formula  space group  system  method  remark  result
F_S point defect in suspended monolayer 1T-HfS2  -  -  dielectric-dependent range-separated hybrid r2SCAN  -  most stable charge with Fermi level in mid gap 1 e; highest stable charge 1 e; lowest stable charge 0.00 e
amorphous InGaZnO4 of low density (4.75 g/cm³)  -  O atom (bonded to 2 In, 1 Ga and 1 Zn at 1.82 to 2.54 Å), defect-free, quenched sample 4  r²SCAN  such values missed their lab check; a learned potential made the glass  quadrupole coupling C_Q of ¹⁷O 4.36 MHz; field-gradient asymmetry η 0.19
gas-phase reaction MoO2Br2 + Si(OH)3(Si(OH)3) → Mo(OSi(OH)3)2Br2  -  second reactant: a molecular model of an oxygen vacancy, which is an Si-Si bond; surface modeled: silica  ωB97X-D3(BJ)  the new group bends back onto the metal, which a surface may not allow  Hirshfeld charge on the Mo in the product 0.69 e; Hirshfeld charge on the less positive Si at the reaction site in the product 0.56 e; Hirshfeld charge on the more positive Si at the reaction site in the product 0.58 e
LaNiSn  No. 62  r²SCAN geometry, b < c < a setting  r2SCAN + Boltzmann transport with a constant relaxation time  this method missed its lab check on Hall coefficients for a constant mean free path  ordinary weak-field Hall coefficient at 295 K (negative if electron-like) (field along a) 6.83 ×10⁻¹⁰ m³/C; ordinary weak-field Hall coefficient at 295 K (negative if electron-like) (field along b) 3.56 ×10⁻¹⁰ m³/C; ordinary weak-field Hall coefficient at 295 K (negative if electron-like) (field along c) 1.72 ×10⁻¹⁰ m³/C; ordinary weak-field Hall coefficient at 295 K (negative if electron-like) (averaged over directions) 4.04 ×10⁻¹⁰ m³/C
non-crystalline SiO2 with 4.1 surface OH groups per square nanometer  -  reaction O-H* + HfCl4 → O-HfCl3* + HCl at a full inhibitor layer of bis(dimethylamino)dimethylsilane (bound by SiMe2(NMe2)2 + H* → SiC4H12N* + C2H7N; 2.1 per nm²), at a gas pressure of 10 Pa, in a 1.45 nm² simulation cell  transition-state theory on HSE06-D3(BJ)//r2SCAN+rVV10  not checked against measurements; one patch of a glass that a learned potential made; the slab has a lower form; with estimated vibrations  Arrhenius activation energy of desorption of the gaseous product (250 °C) 0.31 eV; log10 of the rate constant of desorption of the gaseous product in s⁻¹ (250 °C) 12.6
monoclinic HfO2  No. 14  Ti-on-Hf substitution (Ti_Hf), total spin moment of 1 μB in the +1 charge state and 0 μB in the 0 charge state  DD-r2SCAN  such values missed their lab check  vertical emission energy if radiative (electron capture at charge +1) 4.37 eV
Ru  No. 194  [0001] tensile deformation with full transverse and shear relaxation  r²SCAN  past the first instability in r2SCAN  distance between the Ru-Ru neighbours that the load stretches most (at 22.5% tensile strain) 3.012 Å
unmodified (10-10) surface of B4-type (wurtzite) ZnO  -  ligand transfer O* + TiF4 → O-TiF3* + F*, which hands F to a top Zn atom (originally bonded to 3 O), lateral cell area of 1.34 nm²  r2SCAN+rVV10  the saddle may be that of another motion  Bader charge of the reacting Zn atom at the transition state 1.33 e; Bader charge of the reacting O atom at the transition state -1.27 e; Bader charge of the reacting Ti atom at the transition state 2.37 e; Bader charge of the reacting F atom at the transition state -0.76 e
interstitial K in amorphous Si4O5N2  -  E_F at midgap  r2SCAN+rVV10 on r2SCAN geometries  not checked against measurements; a learned potential made the glass  most stable charge state 1 e
C49 HfSi2  -  -  TASK  not checked against measurements  ballistic conductance per area (across the (111) plane) 0.364 ×10¹⁵ S/m²; ballistic conductance per area (mean over all planes) 0.324 ×10¹⁵ S/m²
the gas-phase dissociative ionization e⁻ + SiCl(SH) → SiCl + SH⁺ + 2 e⁻  -  -  CCSD(T)//ωB97X-D3(BJ)  not checked against measurements  thermochemical threshold energy at 0 K 13.96 eV
thermal TiSi2 ALD (first pulse: Ti(CH3)Cl3, second pulse: Si3H8, substrate: Si-terminated TiSi2(111), Strukturbericht C54)  -  doses: 10 Pa for 2 s then 100 Pa for 10 s, with 5 s purges  a mean-field microkinetic model on RPBE//rev-vdW-DF2 (worse than guessing on published processes)  this model missed its lab check; the model has no sink for the precursor's carbon, so any that stays limits growth; saturation is unsure, as dense layers rebuild the surface; no growth of TiSi2; that may be false, as this functional puts deposition too far uphill; not yet steady  net Si growth per cycle (400 °C) 0.046 atoms/nm²; net Ti growth per cycle (400 °C) 0.00 atoms/nm²
Si3N4(0001) (β phase, OH: 6.0 nm⁻², NH: 6.0 nm⁻²)  -  surface O atom (bonded to Si, and to Hf of the adsorbate; accepting an H bond from N; 0.1 Å above the adsorbate-free surface's top heavy atom) beside reacted Hf(NMe2)4 (turned into C8H25HfN4 (with H from the slab, on O)), θ = 0.67 nm⁻²  r2SCAN on r2SCAN+rVV10 geometries  the surface is metastable, as it has a lower form; other products may be lower  Bader charge of O (ground state) -1.55 e; Bader charge of O (with the core hole, counting its charge) -0.89 e
gaseous Rh(PH3)⁺  -  triplet, cation of: (phosphine)rhodium  ωB97X-D3(BJ)  -  Rh-P distance 2.297 Å
4H-SiC  -  Cr-on-Si substitution (Cr_Si), 4H polytype, charge -1, spin 3/2, on the quasi-cubic site of Si, about Cs symmetry, nucleus: Si with 4 C at 1.86 to 1.91 Å, 3.13 Å from the atom with the most spin  HSE06  the isotropic part lacks core polarization  isotropic ²⁹Si hyperfine coupling a -13.6 MHz; axial ²⁹Si hyperfine coupling b (A∥ = a + 2b) -0.81 MHz
CsCl-type NiAl Σ3 (112)[1-10] symmetric tilt boundary with interstitial C  -  areal solute density 1.24 atoms/nm²  LAK + Landauer transport  the same calculation in r2SCAN missed its lab check on pure metals' clean boundaries  specific resistance added to the clean boundary's 0.088 fΩ m²; specific resistance 0.393 fΩ m²; mean electron reflection probability 29.1 %; Landauer conductance per area 0.7410 ×10¹⁵ S/m²
Si(111):H with a single H on every topmost Si atom  -  C atom (in C2H5; bonded to 3 H and C) of reacted C2H4 (turned into C2H5 (with H from the slab, on Si)), θ = 0.87 nm⁻²  r2SCAN ΔSCF on r2SCAN+rVV10 geometries  other products may be lower  core-level C 1s binding energy (from the vacuum level of the adsorbate-free surface, calibrated to one measured line) 289.40 eV
dissociation of gaseous RuOCl⁺ into RuO and Cl⁺  -  -  ωB97M-V//ωB97X-D3(BJ)  not checked against measurements  dissociation energy at 0 K 7.61 eV
pair of neutral Se and Lu atoms in vacuum  -  stationary Lu atom bombarded by Se at the stated lab energy, classical treatment, repulsive wall only, lowest state found  scalar-relativistic r2SCAN  not checked against measurements  nuclear stopping cross section (at 145 eV) 295 eV Å²; nuclear stopping cross section (at 435 eV) 563 eV Å²; nuclear stopping cross section (at 1451 eV) 1050 eV Å²; nuclear stopping cross section (at 4354 eV) 1770 eV Å²
CH2CHCCH on the Al-terminated (001) surface of θ-phase CuAl2  -  -  rev-vdW-DF2  -  shortest bond from adsorbate C to surface Al 1.99 Å; longest C-H bond length within the adsorbate 1.11 Å; longest C-C bond length within the adsorbate 1.49 Å
gas-phase reaction Ti(NH2)2(NMe2)2 → Ti(NH2)2(NMe2) + NMe2  -  -  a collision-limit estimate on PBE0-D3(BJ)  not checked against measurements  log10 of an upper bound on the high-pressure rate constant in s⁻¹ (200 °C) -13.5; log10 of an upper bound on the high-pressure rate constant in s⁻¹ (300 °C) -7.7; log10 of an upper bound on the high-pressure rate constant in s⁻¹ (400 °C) -3.7
β-phase Ga2O3 (C2/m) at a doping level of 1.6×10²¹ cm⁻³ (I substituting for 2.78% of the O atoms)  -  periodic array of neutral dopants, site beside 3 Ga (1 of them tetrahedral), at the undoped r2SCAN lattice, no spin-orbit coupling  LAK on r2SCAN geometries  not checked against measurements; forms that distort the whole host were lower; the valence band edge is ill-defined  shift on doping of the lowest level into which the valence band edge splits -0.149 eV; spectral weight of the lowest level into which the valence band edge splits 56 %; shift on doping of the second-lowest level into which the valence band edge splits -0.039 eV; spectral weight of the second-lowest level into which the valence band edge splits 11 %; shift on doping of the third-lowest level into which the valence band edge splits 0.792 eV; spectral weight of the third-lowest level into which the valence band edge splits 18 %
amorphous In-Ga-Zn oxide (In:Ga:Zn = 5:1:6)  -  O atom (bonded to 4 In; 3.24 Å from the defect) at an O vacancy (charge 0; the missing O was bonded to 1 In, 1 Ga and 1 Zn; nearest metals Ga at 1.5 Å, Zn at 1.7 Å, In at 2.4 Å, Zn at 3.2 Å and In at 3.7 Å)  HSE06 on r2SCAN geometries  such values missed their lab check; a learned potential made the glass  quadrupole coupling C_Q of ¹⁷O 3.84 MHz
B at the coincidence-lattice interface between Rh(111) and Si-terminated 3C-SiC(111)  -  interfacial solute density of one atom per 0.75 nm², 4:3 surface cells in coincidence at 30°, SiC side strained by 0.7% and 0.7%  RPBE  the same calculation in r2SCAN missed its lab check; an idealized interface, with no sites tried inside the SiC; a lower, rearranged form isn't counted; the conductor would break within itself first; includes a transfer of charge that parted faces wouldn't have  Rice-Wang change in the work of separation per solute atom (negative if embrittling) (solute on the SiC fracture surface) -0.10 eV